DFT results

crystal  symmetry  case  theory  remark  result
wurtzite aluminium nitride  -  (Ge(Al) + V(Al)) complex, charge -1, spin 1/2, about Cs symmetry, nucleus: N with 4 Al at 1.88 to 1.93 Å, 2.86 Å from the atom with the most spin, mean of 2 alike  r2SCAN on HSE06 geometries  in a test radical the isotropic part was over 25% off the all-electron value  ¹⁴N isotropic hyperfine coupling constant 4.84 MHz; axial part b of the ¹⁴N hyperfine interaction (A∥ = a_iso + 2b) 2.19 MHz
wurtzite GaN  P63mc  Be on Ga's site next to Be on Ga's site, charge -1, spin 1/2, about Cs symmetry, nucleus: N with 4 Ga at 1.94 to 1.96 Å, 3.0 Å from the atom with the most spin, mean of 2 alike  r2SCAN on HSE06 geometries  in a test radical the isotropic part was over 25% off the all-electron value  ¹⁴N isotropic hyperfine coupling constant 4.25 MHz; axial part b of the ¹⁴N hyperfine interaction (A∥ = a_iso + 2b) 2.02 MHz
hexagonal boron nitride  -  point defect Mg(B), at the measured lattice, charge 0, spin 1/2, about C1 symmetry, nucleus: N with 2 B at 1.42 to 1.43 Å and 1 Mg at 1.99 Å, with the most spin  DFT-HSE06  -  ¹⁴N isotropic hyperfine coupling constant 50.0 MHz; axial part b of the ¹⁴N hyperfine interaction (A∥ = a_iso + 2b) 31.6 MHz; ¹⁴N quadrupole coupling constant e²qQ/h 3.35 MHz; nuclear quadrupole coupling asymmetry η 0.43; atomic spin population (Voronoi partitioning) 0.611 electrons; s contribution to the site's PAW-sphere spin magnetisation 0.025 electrons
β-trisilicon tetranitride  -  point defect Rh(Si), charge -2, spin 3/2, about Cs symmetry, nucleus: N with 2 Si at 1.64 to 1.65 Å and 1 Rh at 2.00 Å, 2.0 Å from the atom with the most spin  PBEsol on HSE06 geometries  -  ¹⁴N isotropic hyperfine coupling constant 6.13 MHz; axial part b of the ¹⁴N hyperfine interaction (A∥ = a_iso + 2b) -1.54 MHz; ¹⁴N quadrupole coupling constant e²qQ/h -1.09 MHz; atomic spin population (Voronoi partitioning) 0.220 electrons